[DFT-HSE06] N on C's site with added H near the interface of SiO2 on the polar faces of 4H-SiC, 3.9 Å into the 4H-SiC from interface 1, the Si face, (0001), of 4H-SiC against SiO2 (remark: one site in one model; the passivant doesn't stay bonded at the defect; its depth differs with its charge; this method missed its lab check): +2/0 trap level above the valence band edge of 4H-SiC = 1.14 eV